Calculated properties

With r2SCAN, we obtain for Cd2Pb2S3Te in R3m, no. 160 a heat of formation of -0.54 eV per atom.
Calculations on Zr2TaNb5O12 in P1, no. 1 with SCAN+rVV10 (remark: doubtful: it includes the strain energy of another functional's geometry) yield a heat of formation of -2.96 eV per atom.
With LDA, we obtain for Zn2InAl3O8 in R-3m a heat of formation of -2.81 eV per atom.
With WC, we obtain for ScYPtGa in Amm2, no. 38 a heat of formation of -0.92 eV per atom.
Calculations on AlLaAg2 in R-3m with HSE06 yield a heat of formation of -0.32 eV per atom.
Calculations on Cu2ThBr6 in P-31m, no. 162 with BEEF-vdW yield a heat of formation of -1.23 eV per atom.
Calculations on ordered FeSn0.5Si1.5 in I4mm, no. 107 with PBEsol yield a heat of formation of -0.27 eV per atom.
Calculations on Hg3Zn3S4Se2 in P3m1, no. 156 with SCAN (remark: doubtful: it includes the strain energy of another functional's geometry) yield a heat of formation of -0.48 eV per atom.
With r2SCAN, we obtain for ZrCoNiSi2 in I-4m2, no. 119 a heat of formation of -0.80 eV per atom.
Calculations on ordered Mg0.5Hg0.5S in C2/m, no. 12 with SG4 yield a heat of formation of -0.70 eV per atom.
Calculations on Ti2ZrMoC4 in Pmmm, no. 47 with r2SCAN+SOC (remark: doubtful: it includes the strain energy of another functional's geometry) yield a heat of formation of -0.77 eV per atom.
Calculations on AgHg2AlS4 in I-42m, no. 121 with vdW-DF3-opt1 yield a heat of formation of -0.53 eV per atom.
Calculations on Ca2HfZrP4 in P2/m with BEEF-vdW yield a heat of formation of -1.28 eV per atom.
Calculations on LuGa2Ge2 in I4/mmm, no. 139 with BEEF-vdW (remark: doubtful: it includes the strain energy of another functional's geometry) yield a heat of formation of -0.06 eV per atom.
Calculations on KHfO3 in C2/m, no. 12 with PBEsol yield a heat of formation of -2.59 eV per atom.
Calculations on HfPt4S10 in C2/m, no. 12 with rMS-RPBEl (remark: doubtful: it includes the strain energy of another functional's geometry) yield a heat of formation of -0.48 eV per atom.
Calculations on AgCuPbSiTe4 in I-4, no. 82 with HSE06 yield a heat of formation of -0.21 eV per atom.
Calculations on Cr4Ga in I4/m, no. 87 with HSE06 yield a heat of formation of 0.81 eV per atom.
With PET-OMat-S+D3(BJ) (machine-learned potential), we obtain for BeAlSiP3 in Cc, no. 9 a heat of formation of -0.42 eV per atom.
Calculations on Mg2Hg2Se3Te in P3m1, no. 156 with PBEsol yield a heat of formation of -0.61 eV per atom.
Calculations on In4SSe in C2/m with rVV10 yield a heat of formation of -0.38 eV per atom.
Calculations on TiAuAl in F-43m, no. 216 with OFR2 yield a heat of formation of -0.50 eV per atom.
With r2SCAN, we obtain for SrAu2O2 in I4_1/amd, no. 141 a heat of formation of -1.23 eV per atom.
With r2SCAN+SOC, we obtain for Ti3TaIn2 in P4/mmm a heat of formation of -0.20 eV per atom.